First-principles data

compound  symmetry  system  method  remark  result
LaRh2PtB  P4/mmm, tetragonal  -  hybrid DFT (HSE06)  -  density of states within about 0.2 eV of the Fermi level 0.088 states/eV per atom
MnCoNiCd  F-43m, cubic  -  DFT-PBEsol  -  formation energy 0.19 eV/atom
HfGeO4  Cmmm  -  DFT-PBEsol  without LO-TO splitting  highest zone-center phonon frequency 797 cm-1
LiPtH  P4/mmm, tetragonal  -  PET-OMat-S (machine-learned potential)  -  shear modulus (Hill average) 48.78 GPa; Young's modulus (Hill average) 126.4 GPa; elastic constant C11 346.4 GPa; elastic constant C12 78.71 GPa; elastic constant C13 33.21 GPa; elastic constant C33 107.0 GPa
KRbH2F4  I422, tetragonal  -  DFT (r2SCAN)  -  theoretical smallest direct gap 7.841 eV
RbMgP  P4/nmm, tetragonal  -  TASK  -  hole mass (harmonic mean over directions) 0.865 m_e
YRhTe  F-43m, cubic  -  TM  -  hole mass (harmonic mean over directions) 0.169 m_e
PtTe  R-3m, rhombohedral  biaxial ε_∥ = -0.8%, (0001) plane  DFT (LDA)  -  density of states within about 0.2 eV of the Fermi level 0.465 states/eV per atom; mean Fermi velocity 7.948 10⁵ m/s
VS  Pnma  +0.5% biaxial strain in the (001) plane  DFT (r2SCAN)  without LO-TO splitting  highest zone-center phonon frequency 400 cm-1
NaLiIn2O4  I-4, tetragonal  -  MACE-MPA-0 (machine-learned potential)  -  bulk modulus 61 GPa
Ti5Fe  P4/mmm  -  DFT (r2SCAN)  -  volume 15.7 Å³/atom
Ba3Bi4O9  R32, rhombohedral  -  GAM  -  formation energy -1.63 eV/atom
PdNiF6  R-3, rhombohedral  -  DFT-PBEsol  -  theoretical band gap 0.70 eV
K3AuS2  R-3c  -  DFT (LDA)  -  formation energy -1.09 eV/atom
AgY2AsTe2  I-4m2  -  DFT-PBEsol  -  elastic constant C13 41.91 GPa; elastic constant C33 44.81 GPa; elastic constant C44 3.16 GPa; Poisson's ratio (Hill average) 0.455; longitudinal speed of sound in a polycrystal 3.184 km/s; transverse speed of sound in a polycrystal 0.917 km/s
YSeI  Pmmn, orthorhombic  biaxial ε_∥ = -2%, (001) plane  DFT (LDA)  without LO-TO splitting  highest zone-center phonon frequency 232 cm-1